{"compound": "orthorhombic TcNi2", "space_group": "Immm", "method": "r2SCAN", "elongation of the equilibrium shape": 1.011, "flatness of the equilibrium shape": 1.06, "share of the equilibrium shape on its main form of face [%]": 38, "mean surface energy of the equilibrium shape [J/m²]": 2.61, "formation energy of a 5 nm particle [eV per atom]": 0.260, "sphericity of the equilibrium shape": 0.94}
{"compound": "tetragonal Sc4GeS3", "space_group": "I4/mmm", "method": "r2SCAN", "elongation of the equilibrium shape": 1.07, "flatness of the equilibrium shape": 1, "mean surface energy of the equilibrium shape [J/m²]": 0.70, "formation energy of a 5 nm particle [eV per atom]": -1.737, "sphericity of the equilibrium shape": 0.81}
{"compound": "Ti3AlC4", "space_group": "Pm-3m", "method": "r2SCAN", "elongation of the equilibrium shape": 1, "flatness of the equilibrium shape": 1, "share of the equilibrium shape on its main form of face [%]": 93, "mean surface energy of the equilibrium shape [J/m²]": 1.661, "formation energy of a 5 nm particle [eV per atom]": -0.400, "sphericity of the equilibrium shape": 0.83}
{"compound": "triclinic Sr5Bi3O12", "space_group": "P-1", "method": "r2SCAN", "elongation of the equilibrium shape": 1.06, "flatness of the equilibrium shape": 1.046, "share of the equilibrium shape on its main form of face [%]": 16, "mean surface energy of the equilibrium shape [J/m²]": 0.90, "formation energy of a 5 nm particle [eV per atom]": -2.035}
{"compound": "cubic ThB12", "space_group": "Fm-3m", "method": "r2SCAN", "elongation of the equilibrium shape": 1, "flatness of the equilibrium shape": 1, "mean surface energy of the equilibrium shape [J/m²]": 2.71, "formation energy of a 5 nm particle [eV per atom]": -0.084, "sphericity of the equilibrium shape": 0.99, "share of the equilibrium shape on {100} [%]": 0.0}
{"compound": "orthorhombic Sc3AlC4", "space_group": "Immm", "method": "r2SCAN", "elongation of the equilibrium shape": 1.03, "flatness of the equilibrium shape": 1.22, "mean surface energy of the equilibrium shape [J/m²]": 1.64, "formation energy of a 5 nm particle [eV per atom]": -0.408, "sphericity of the equilibrium shape": 0.90}
{"compound": "hexagonal NbS", "space_group": "P-6m2", "method": "r2SCAN", "remark": "with most of the surface rearranged", "elongation of the equilibrium shape": 1.07, "flatness of the equilibrium shape": 1, "share of the equilibrium shape on its main form of face [%]": 59, "mean surface energy of the equilibrium shape [J/m²]": 1.10, "formation energy of a 5 nm particle [eV per atom]": -0.936, "sphericity of the equilibrium shape": 0.96}
{"compound": "Sc10Pb4C3", "space_group": "I4/mmm", "method": "r2SCAN", "elongation of the equilibrium shape": 1, "flatness of the equilibrium shape": 2.01, "share of the equilibrium shape on its main form of face [%]": 52, "mean surface energy of the equilibrium shape [J/m²]": 0.969, "formation energy of a 5 nm particle [eV per atom]": -0.612, "sphericity of the equilibrium shape": 0.79}
{"compound": "MgZn3S4", "space_group": "P-43m", "method": "r2SCAN+rVV10", "elongation of the equilibrium shape": 1, "flatness of the equilibrium shape": 1, "share of the equilibrium shape on its main form of face [%]": 97, "mean surface energy of the equilibrium shape [J/m²]": 0.71, "formation energy of a 5 nm particle [eV per atom]": -1.010, "sphericity of the equilibrium shape": 0.914}
{"compound": "orthorhombic Y4C5", "space_group": "Pbam", "method": "r2SCAN", "elongation of the equilibrium shape": 1.15, "flatness of the equilibrium shape": 1.31, "share of the equilibrium shape on its main form of face [%]": 41, "mean surface energy of the equilibrium shape [J/m²]": 1.20, "formation energy of a 5 nm particle [eV per atom]": -0.311, "sphericity of the equilibrium shape": 0.90}
{"compound": "Th5GeSe4", "space_group": "Immm", "method": "r2SCAN+rVV10", "elongation of the equilibrium shape": 1.02, "flatness of the equilibrium shape": 1.005, "mean surface energy of the equilibrium shape [J/m²]": 0.92, "formation energy of a 5 nm particle [eV per atom]": -1.389, "sphericity of the equilibrium shape": 0.82}
{"compound": "Ba2CuO4", "space_group": "I4/mmm", "method": "r2SCAN", "elongation of the equilibrium shape": 1, "flatness of the equilibrium shape": 1.84, "share of the equilibrium shape on its main form of face [%]": 49, "mean surface energy of the equilibrium shape [J/m²]": 0.576, "formation energy of a 5 nm particle [eV per atom]": -1.855, "sphericity of the equilibrium shape": 0.82}